Crystal & System & Theory & Remark & Intensity-weighted average harmonic wavenumber [cm^-1] \\
\hline
a-SiO$_2$ surface at a coverage of 4.1 OH/nm² & band of the rock of CH3 bonded to Si (the highest in wavenumber of 3 such; 2 modes per cell) at the reacting site after the step O-H* + SiMe3(OMe) → O-SiMe2(OMe)* + CH4, 1.5 nm² cell & rev-vdW-DF2 & such values missed their lab check in r2SCAN+rVV10; one small patch, and a learned potential made the glass; the product may have lower forms & 835 \\